monoclinic ZrO2 (P21/c), Ta on Zr's site next to interstitial H, charge +1, spin 1/2, about C1 symmetry, nucleus: H with 1 O at 0.98 Å and 1 Ta at 2.36 Å, part of the defect, 2.36 Å from the atom with the most spin / HSE (remark: this charge is never the stable one) / ¹H HFC Axx (principal value of smallest magnitude): 14.4 MHz / middle principal ¹H HFC value by magnitude: 15.2 MHz / strongest principal component of the ¹H hyperfine interaction: 28.8 MHz
α-Al2O3 (R-3c), Zn on Al's site next to interstitial H, charge +1, spin 1/2, about C1 symmetry, nucleus: H with 1 O at 0.99 Å, part of the defect, 2.52 Å from the atom with the most spin / HSE / ¹H HFC Axx (principal value of smallest magnitude): -2.61 MHz / middle principal ¹H HFC value by magnitude: -3.13 MHz / strongest principal component of the ¹H hyperfine interaction: 7.06 MHz